BiAsO4 (P21/c), V on Bi's site / HSE06 / transition level above valence band (+2/+1) 0.83 eV / transition level below conduction band (+2/+1) 3.99 eV / transition level above valence band (+1/0) 1.58 eV / transition level below conduction band (+1/0) 3.24 eV / transition level above valence band (0/-1) 3.15 eV / transition level below conduction band (0/-1) 1.66 eV
monoclinic calcium platinum tin oxide (Ca2PtSnO6) (P21/c), aluminum substitutional on tin / r2SCAN with HSE06 band edges (remark: further charges may be stable) / transition level above valence band (0/-1) 0.45 eV / transition level below conduction band (0/-1) 2.31 eV
alpha-quartz GeO2 (P3121), complex of an aluminum substitutional on germanium and an aluminum substitutional on germanium / HSE06 (remark: the host may rearrange around Al_Ge–Al_Ge(+1); a lower state of Al_Ge–Al_Ge(+1) may be missing; the host may rearrange around Al_Ge–Al_Ge(0)) / metastable transition level above valence band (+1/0) 1.51 eV / metastable transition level below conduction band (+1/0) 3.95 eV
monoclinic HfO2 (P21/c), S on O's site next to interstitial N / PBE0 (remark: S_O–N_i(-1) can rearrange into a lower defect; S_O–N_i(-3) may not be converged; S_O–N_i can rearrange into a lower defect; a level of S_O–N_i may be missing) / transition level above valence band (-1/-3) 3.97 eV
kyawthuite (BiSbO4) (C2/c), interstitial Bi / HSE06 (remark: further charges may be stable) / transition level above valence band (+5/+3) 0.35 eV / transition level below conduction band (+5/+3) 3.95 eV / transition level above valence band (+3/+1) 3.20 eV / transition level below conduction band (+3/+1) 1.09 eV
L21 Co2HfAl, (100) surface, outermost layer half a layer of Co, subsurface HfAl / r²SCAN / tensile surface stress averaged over directions 2.9 N/m
monoclinic RbH2PO3 (P21/c), (011) surface, outermost layer H, subsurface H2O4, from the bulk band edges / HSE06 / ionization energy 7.66 eV
Ba2ZnTeO6 (Fm-3m), (100) surface, ending in ZnTeO4 over O, from the bulk band edges / r²SCAN / ionization energy 6.78 eV
BiIn2S4 (Imma), (101) surface, ending in In over In and 4 S and, on the other side, ending in In over 4 S / r2SCAN+rVV10 / mean surface energy 0.27 J/m² / mean tensile surface stress averaged over directions 1.4 N/m
tetragonal ScGeSbO6 (P42nm), antimony on the germanium site, at the defect's most favorable μ limit / r2SCAN with HSE06 band edges (remark: further charges may be stable) / formation energy with Fermi level in mid gap -0.76 eV
orthorhombic CaNbO3, (100) surface, outermost layer 2 O, subsurface Ca / r²SCAN / outer atoms move out from slab middle (O) -0.26 Å
M-YTaO4, titanium substitutional on tantalum, at the defect's most favorable μ limit / r2SCAN with HSE06 band edges (remark: further charges may be stable) / formation energy with Fermi level in mid gap -0.24 eV
cubic calcium nickel oxide (CaNi7O12) (Im-3), Ca–Ni exchange defect, charge: 0 / r2SCAN+U / energy to exchange two nearby atoms 2.84 eV
monoclinic barium strontium oxide (BaSr4O5) (C2/m), (101) surface, outermost layer BaSr4O5, subsurface BaSr4O5, from the bulk band edges / r²SCAN / ionization energy 3.88 eV
rhombohedral CuGePS (R3m), vanadium substitutional on copper / r2SCAN with HSE06 band edges (remark: further charges may be stable) / zero phonon line (electron capture at charge +2) 0.39 eV / relaxation energy (electron capture at charge +2) 0.08 eV / emission peak if radiative (electron capture at charge +2) 0.31 eV / emission width at 300 K (electron capture at charge +2) 0.15 eV
orthorhombic BaTiO3, niobium substitutional on titanium / r2SCAN with HSE06 band edges (remark: further charges may be stable; By its imaginary polar vibration the perfect crystal would distort at 0 K, and these numbers are for the undistorted form) / unpaired electrons (charge +1) 0.00 / unpaired electrons (charge 0) 1